DFT results

Compound  Symmetry  Theory  Result
monoclinic SrGe3Se4  No. 6  r2SCAN+rVV10  formation energy -0.7 eV per atom
tetragonal Ca2Rh5GaP2  No. 127  r2SCAN  interband ε2 (3 eV) 9.8; interband ε2 (5 eV) 7.3
orthorhombic BaTm2NiO5  No. 62  r2SCAN+U  formation energy -3.2 eV per atom
C13H13NO2S  P-1  r2SCAN+rVV10  energy above hull 177 meV/atom; cohesive energy 4.97 eV/atom; density 1.43 g/cm³